DFT results

NaCl-type AlN with Lu substituting 16.7% of the cations, stress-free, Al40Lu8N48 SQS supercell, one configuration by r2SCAN (remark: not checked against measurements) → lattice parameter a 4.195 Å
gaseous Zr(NEtMe), name: (ethylmethylamido)zirconium by binary-encounter-Bethe (BEB) theory on Hartree-Fock orbitals with an ωB97M-V threshold (remark: not checked against measurements; Hartree-Fock's electronic state may differ from DFT's; a ground state's spin is unsure) → total electron-impact ionization cross section at 8 eV 1.46 Å², total electron-impact ionization cross section at 10 eV 2.85 Å², total electron-impact ionization cross section at 12 eV 4.19 Å², total electron-impact ionization cross section at 15 eV 5.96 Å², total electron-impact ionization cross section at 20 eV 9.10 Å², total electron-impact ionization cross section at 30 eV 13.2 Å²
cyclo[CH2CH2CH2CH2CH2CH2] adsorbed on Rh(111) by rev-vdW-DF2 (remark: this method missed its lab check on binding energies) → harmonic Gibbs free energy of adsorption at 10 Pa and 200 °C 0.33 eV, harmonic Gibbs free energy of adsorption at 10 Pa and 300 °C 0.56 eV, harmonic Gibbs free energy of adsorption at 10 Pa and 400 °C 0.79 eV
Si2N2O (Cmc21), vacancy of O next to a vacancy of O, charge -1, spin 1/2, about Cs symmetry, nucleus: N with 3 Si at 1.72 to 1.76 Å, 1.76 Å from the atom with the most spin, mean of 2 alike by DD-PBE0 on HSE06 geometries → isotropic part of the nitrogen-14 hyperfine tensor 13.9 MHz, nitrogen-14 anisotropic hyperfine parameter (A∥ − a)/2 0.84 MHz, ¹⁴N quadrupole coupling constant e²qQ/h -2.20 MHz, spin density integrated over the atom's Voronoi cell 0.028 electrons
zincblende GaP, Ga-site Ge (GeGa), q = +1, no scattering by free electrons or holes by PBEsol (partly with r2SCAN force constants) + T-matrix and Boltzmann transport (remark: the same calculation in r2SCAN missed its lab check on dopants that give free carriers; the defect's scattering is probably a little low) → phononic thermal conductivity at 300 K with 1 × 10¹⁷ defects per cubic centimeter 96.9 W/mK, 300 K lattice thermal conductivity at a defect density of 1E18 cm-3 96.8 W/mK, κ_L at 300 K with 1 × 10¹⁹ defects/cm³ 95.9 W/mK, lattice thermal conductivity at 300 K for a defect concentration of 1 × 10²⁰ cm⁻³ 88.5 W/mK, lattice thermal conductivity κ_L (300 K, 1e21 defects/cm³) 59.5 W/mK
amorphous Si3N4 with surface densities of 4.3 NH2 and 4.3 NH per nm², reaction [C5H7O2]* + RuO4 → [C5H7O2]O2RuO2* at a full inhibitor layer of acetylacetone (enol) (bound by Hacac + NH2* → C5H7O2* + NH3; 3.4 per nm²), less one molecule per cell,, 1.16 nm² periodic slab model by rev-vdW-DF2//r2SCAN+rVV10 (remark: not checked against measurements; an unconfirmed saddle; its edge-sharing tetrahedra may be unusually reactive; one patch of a glass that a learned potential made; the slab has a lower form) → transition-state energy relative to the separated reactants -0.18 eV, transition-state energy relative to the adsorbed state 0.30 eV
amorphous Ga-Zn-O with Ga:Zn = 1:2, O atom (neighbours Zn at 1.90 Å (which has 4 O), Zn at 1.92 Å (4 O), Zn at 1.95 Å (3 O), Zn at 2.07 Å (4 O); 3.65 Å from the defect) at an O vacancy holding one H (charge 0; as H on metal; the missing O was bonded to 1 Ga and 3 Zn; nearest metals Ga at 1.8 Å, Zn at 2.1 Å, Zn at 2.2 Å, Zn at 3.0 Å and Ga at 3.3 Å) by LAK on r2SCAN geometries (remark: not checked against measurements; a learned potential made the glass; this form is never the stable one in HSE06) → Fermi contact coupling A_iso of ¹⁷O -40.9 MHz, ¹⁷O HFC tensor principal value of least magnitude -32.3 MHz, principal value of A(¹⁷O) with the second-largest magnitude -32.6 MHz, ¹⁷O hyperfine principal value (largest in magnitude) -57.7 MHz
clean (001) surface of silicon with 2×1 periodicity, reaction BH3(g) → BH2* + H* (dissociative adsorption; BH2 goes to the Ge atom and H to the Si atom) at neighbouring atoms of two dimers in one row (bare Si and bare Ge), 2.36 nm² simulation cell by r2SCAN+rVV10 → zero-point energy correction to the adsorption energy before reaction 0.10 eV, ZPE correction to the reaction energy, separated reactants → product 0.07 eV
solid Sn(C6H11)3Cl (C6H11 has SMILES [CH-]1CCCCC1), P21/c phase, molecular solid, 4 formula units in each primitive cell by rev-vdW-DF2 (remark: the crystal's structure is less sure, from a coarse mesh) → mean distance between bonded tin and chlorine atoms 2.487 Å, mean distance between bonded tin and carbon atoms 2.196 Å, intermolecular d_min(H···H) 2.12 Å, intermolecular d_min(Cl···C) 3.33 Å, intermolecular d_min(Cl···H) 2.81 Å, intermolecular d_min(Sn···Cl) 3.10 Å
CH2CC_ads on molybdenum (321) by r2SCAN+rVV10//rev-vdW-DF2 (remark: the same calculation in rev-vdW-DF2 missed its lab check) → formation energy referenced to gas-phase CH4 and H2 2.33 eV
amorphous InGaZnO4, Ga atom (bonded to 4 O at 1.85 to 1.89 Å), pristine structure from quench run 7 by r2SCAN (remark: such values missed their lab check; a learned potential made the glass; the sign means little, as η is near 1) → quadrupole interaction constant C_Q of the ⁷¹Ga nucleus -9.8 MHz, asymmetry parameter of the nuclear quadrupole interaction 0.97
amorphous HfO2 with 6.7 OH/nm², (cyclopentadienyl)tris(dimethylamido)hafnium adsorbed on a full inhibitor layer of butanethiol (bound by BuSH + OH* → C4H9S* + H2O; 3.3 per nm²), less one molecule per cell,, A = 1.19 nm², P = 10 Pa by transition-state theory on optB88-vdW//r2SCAN+rVV10 (remark: not checked against measurements; one patch of a glass that a learned potential made; with estimated vibrations) → base-10 logarithm of the equilibrium fractional coverage of the intact adsorbate at 250 °C, without reactions -5.7